{"formula": "rhombohedral Cr2Ti2C3N(11-20) slab", "sg": "R-3m, rhombohedral", "case": "t_film = 4.4 Å", "xc": "DFT-r2SCAN", "surface energy γ [J m-2]": 3.02}
{"formula": "hexagonal Ni3Mg2As", "sg": "P63/mmc, hexagonal", "case": "point defect Ag_Mg, substituted fraction x = 1/12", "xc": "DFT-PBEsol", "average DOS within approximately ±0.4 eV of the Fermi level [states/eV per atom]": 0.527}
{"formula": "hexagonal Zn6Au6Ca", "sg": "P6/mmm, hexagonal", "case": "point defect Zn_Au (q = 0) (14-fold site), 39-site supercell", "xc": "DFT-r2SCAN", "average outward relaxation of the first-neighbor shell around the defect [Å]": -0.014, "displacement d_max of the most displaced host atom [Å]": 0.053}
{"formula": "trigonal SnHgS(11-20) slab", "sg": "P3m1, trigonal", "case": "t_film = 7.9 Å", "xc": "DFT-r2SCAN", "remark": "doubtful: the reference from which the result counts may be unsound", "surface energy γ [J m-2]": 0.13}
{"formula": "rhombohedral Ga3InBP5(11-20) slab", "sg": "R3m, rhombohedral", "case": "t_film = 5.7 Å", "xc": "DFT-HSE06", "mean nearest-neighbour (NN) spacing [Å]": 2.224, "height difference between the highest and lowest nuclei in the film [Å]": 4.708, "shortest nearest-neighbor distance [Å]": 1.795}
{"formula": "trigonal TaB2", "sg": "P-3m1, trigonal", "case": "point defect Y_Ta, substituted fraction x = 1/18", "xc": "optB88-vdW", "remark": "doubtful: it includes the strain energy of another functional's geometry", "ΔE_sub [eV]": -0.42}
{"formula": "triclinic MoNbS3Se", "sg": "P1, triclinic", "case": "point defect I_Se, substituted fraction x = 1/6", "xc": "rVV10", "average DOS within approximately ±0.4 eV of the Fermi level [states/eV per atom]": 0.526}
{"formula": "orthorhombic Ga2CuPd3(0 1 0) slab", "sg": "Ibam, orthorhombic", "case": "t_film = 6.6 Å", "xc": "DFT-HSE06", "work function Φ [eV]": 4.74}
{"formula": "orthorhombic Cu2SiS3", "sg": "Cmc21, orthorhombic", "case": "point defect Fe_Si, substituted fraction x = 1/6", "xc": "DFT-r2SCAN", "cell length a [Å]": 10.90, "b-axis length [Å]": 6.354, "c lattice constant [Å]": 6.081, "mean dopant-site bond length (CN = 4) [Å]": 2.258, "change in average atomic volume [%]": 0.558}
{"formula": "monoclinic Sn2Ge7Si7", "sg": "Pm, monoclinic", "case": "point defect P_Sn (next to 3 Ge and 1 Si), substituted fraction x = 1/4", "xc": "rMS-RPBEl", "remark": "doubtful: it includes the strain energy of another functional's geometry", "ΔE_sub [eV]": 0.16}
{"formula": "tetragonal Rh3Nb2Ta", "sg": "P4/mmm, tetragonal", "case": "substitutional vanadium impurity at the tantalum site, substituted fraction x = 1/4", "xc": "OFR2", "remark": "doubtful: it includes the strain energy of another functional's geometry", "ΔE_sub [eV]": 0.20}
{"formula": "orthorhombic VBaS3(1 1 0) slab", "sg": "C2221, orthorhombic", "case": "t_film = 11.4 Å", "xc": "DFT-r2SCAN", "net magnetic moment μ [Bohr magnetons per atom]": 0.20}
{"formula": "AlLiP2S6", "case": "point defect Pb_P in a sheet, substituted fraction x = 1/8", "xc": "optB88-vdW", "remark": "doubtful: it includes the strain energy of another functional's geometry", "ΔE_sub [eV]": 3.00}
{"formula": "monoclinic PtSSe", "sg": "C2/m, monoclinic", "case": "point defect Bi_Se (site 1 of 2), substituted fraction x = 1/8", "xc": "HSE06+D3(BJ)", "calculated occupied-unoccupied gap [eV]": 0.000}
{"formula": "Zr6PdIn", "sg": "Pm-3", "case": "Zn substituting for In, 1 in 4", "xc": "DFT-HSE06", "average DOS within approximately ±0.4 eV of the Fermi level [states/eV per atom]": 0.808}
{"formula": "trigonal Zr2ScN3(10-10) slab", "sg": "P-3m1, trigonal", "case": "t_film = 8.3 Å", "xc": "DFT-r2SCAN", "average DOS within approximately ±0.2 eV of the Fermi level [states/eV per atom]": 0.412}